Calculated properties

Within PBEsol ΔSCF on r2SCAN+rVV10 geometries, a surface Zr atom (bonded to 6 O; 1.3 Å below the adsorbate-free surface's top heavy atom) beside the adsorbed product of the step O-H* + (O)2Zr(C5H5)(NMe2)* → (O)3Zr(C5H5)* + HNMe2 (earlier: ZrCp(NMe2)3 binds at O-H and loses NMe2 as HNMe2, then the grafted group loses NMe2 as HNMe2 to another O-H) on hydroxylated m-ZrO2(-111) at a bridging OH coverage of 4.5 nm⁻² (θ = 0.75 nm⁻²) (remark: its lab check passed, but had no case like this; its calibration, in a metal, may not carry over; the product may have lower forms; less sure for a transition metal in a compound) is found to have a Zr 3d5/2 binding energy (referenced to the vacuum level of the adsorbate-free surface, calibrated to one measured line) of 185.73 eV.

A Zr atom (in Cl2Zr; bonded to 2 Cl, and to 3 O of the surface) of the adsorbed product of the step O-H* + O-ZrCl3* → (O)2ZrCl2* + HCl (earlier: ZrCl4 binds at O-H and loses Cl as HCl) on hydroxylated α-Al2O3(0001), with 15.3 bridging OH per nm² (coverage 0.73 per nm²) was studied in HSE06 ΔSCF on r2SCAN+rVV10 geometries (remark: its lab check passed, but had no case like this; its calibration, in a metal, may not carry over; the product may have lower forms; less sure for a transition metal in a compound), where its Zr 3d5/2 binding energy (referenced to the vacuum level of the adsorbate-free surface, calibrated to one measured line) equals 185.95 eV.

Within r2SCAN ΔSCF on r2SCAN+rVV10 geometries, a Zr atom (in C9H24N3O3Zr; bonded to 3 N, and to 2 O of the surface) of the adsorbed product of the step O-Zr(NEtMe)3* + O3 → O-Zr(NEtMe)2(NMeCHMe-OOOH)* (earlier: Zr(NEtMe)4 binds at O-H and loses NEtMe as HNEtMe) on (101)-oriented α-cristobalite SiO2 with a single-silanol surface concentration of 4.9 × 10¹⁴ cm⁻² (θ = 0.61 nm⁻²) (remark: its lab check passed, but had no case like this; its calibration, in a metal, may not carry over; the product may have lower forms; less sure for a transition metal in a compound) is found to have a Zr 3d5/2 binding energy (referenced to the vacuum level of the adsorbate-free surface, calibrated to one measured line) of 185.99 eV.